First-principles data

DFT (PBEsol) run on Ti5Co7 (space group P-3m1, no. 164), (10-10) slab, thickness t = 4.1 Å finished: surface energy = 2.8 J/m²